Computed values

Within r2SCAN, OsPS in #14 is found to have an elastic constant C11 of 413 GPa, an elastic constant C12 of 84.1 GPa, an elastic constant C13 of 93.1 GPa, an elastic constant C22 of 502 GPa, an elastic constant C23 of 78.9 GPa and an elastic constant C33 of 431 GPa.
Hf2MnRh in #225 was studied in r2SCAN, where its per-atom electron population of the occupied Hf(5d) states equals 3.0, its DOS-weighted average of E − E_F over occupied Hf 5d states equals -2.76 eV, its per-atom electron population of the occupied Mn(3d) states equals 6.0, its DOS-weighted average of E − E_F over occupied Mn 3d states equals -1.36 eV, its per-atom electron population of the occupied Rh(4d) states equals 8.2 and its DOS-weighted average of E − E_F over occupied Rh 4d states equals -3.79 eV.
Ba6Fe8S15 in #87 was studied in HSE06, where its calculated minimum direct band gap equals 1.18 eV.
Within r²SCAN+rVV10, titanium monoselenide (TiSe) in #11 is found to have a CIE L* of 71, a color coordinate a* of 3, a b* of 18 and a C* of 18.
Pd2AgZn9 in #123 was studied in r2SCAN, where its modulus of elasticity in shear equals 31.3 GPa, its tensile modulus equals 86.5 GPa, its Poisson's ratio (μ) equals 0.38, its mass per unit volume equals 8.88 g cm⁻³, its bulk modulus of elasticity equals 120 GPa and its Ranganathan–Ostoja-Starzewski anisotropy index equals 7.1.
BaIr2SnSb in P21/m was studied in r2SCAN, where its DOS(E_F) (with SOC) equals 0.67 per eV per atom.
Within r²SCAN+U, SnW(PO4)2 in C2/m is found to have a CBM effective mass of 26.00 m_e.
Within r2SCAN, LaAg4Al in #65 is found to have an imaginary part of the interband dielectric function at 0.5 eV of 72, an imaginary part of the interband dielectric function at 0.75 eV of 59, an imaginary part of the interband dielectric function at 1 eV of 40, an imaginary part of the interband dielectric function at 1.25 eV of 24, an imaginary part of the interband dielectric function at 1.5 eV of 16 and an imaginary part of the interband dielectric function at 2 eV of 10.
Within r²SCAN+rVV10, RbPuBr5 in C2/c is found to have a size of the spin moment per plutonium atom with spin-orbit interaction included of 3.82 μ_B.
Within r2SCAN, Ti2FeNi9 in P4/mmm is found to have a resistivity × MFP, worst axis of 38.5 ×10⁻¹⁶ Ω m² and a transport spin polarization P_t of 1 %.
Within r2SCAN, MgPtZn11 in #12 is found to have a volume per atom of 15.1 Å^3/atom.
Within r2SCAN, NaTlReF6 in #163 is found to have a calculated minimum direct band gap of 2.72 eV and a calculated SOC-corrected band gap of 2.28 eV.
MgZnSnO4 in #74 was studied in HSE06, where its calculated minimum direct band gap equals 3.94 eV, its calculated SOC-corrected band gap equals 3.94 eV and its calculated SOC-corrected minimum direct gap equals 3.94 eV.
BaCu(CO3)F2 in Pbcm was studied in r2SCAN, where its elastic constant C11 equals 124 GPa, its elastic constant C12 equals 63.1 GPa, its elastic constant C13 equals 40.6 GPa, its elastic constant C22 equals 142 GPa, its elastic constant C23 equals 41.3 GPa and its elastic constant C33 equals 96.1 GPa.
V2WRu in P4/mmm was studied in r2SCAN, where its imaginary part of the interband dielectric function at 0.5 eV equals 62, its imaginary part of the interband dielectric function at 0.75 eV equals 126, its imaginary part of the interband dielectric function at 1 eV equals 60, its imaginary part of the interband dielectric function at 1.25 eV equals 45, its imaginary part of the interband dielectric function at 1.5 eV equals 37 and its imaginary part of the interband dielectric function at 2 eV equals 38.
CrFe12Ge3 in #221 was studied in r2SCAN, where its mean Bader basin volume V_Bader of Cr equals 10.7 Å3, its mean Bader basin volume V_Bader of Fe equals 11.4 Å3 and its mean Bader basin volume V_Bader of Ge equals 14.4 Å3.
NaBrO2·3H2O in #2 was studied in r²SCAN+rVV10, where its CBM effective mass equals 1.50 m_e.
Within HSE06, KNb3O6(TeO3)2 in Pbcm is found to have a calculated band gap of 3.87 eV.
Within r2SCAN, Ca2Ag6Ga3 in P-62m is found to have a volume-normalized absorption cross section of a small nanosphere in water (400–700 nm) of 23 μm²/μm³ and a volume-normalized absorption cross section of a small nanosphere in water (700–1350 nm) of 4.6 μm²/μm³.
La3Th2UN6 in #12 was studied in r2SCAN, where its volume per atom equals 17.3 Å^3/atom.
Within r²SCAN+rVV10, ordered Ba2.5Sr2.5Bi3 in #38 is found to have an electronic density of states at the Fermi level N(E_F) of 0.004 per eV per atom.
Within r2SCAN, Ni9PdSb2 in P4/mmm is found to have a per-atom electron population of the occupied Sb(5p) states of 3.6 and a DOS-weighted average of E − E_F over occupied Sb 5p states of -5.35 eV.
K2Ni3S4 in #69 was studied in r2SCAN, where its CBM effective mass equals 1.20 m_e.
Within r2SCAN, Mg2Pt9Sb in P4/mmm is found to have a CIE L* of 84, a color coordinate a* of -1, a b* of 3 and a C* of 3.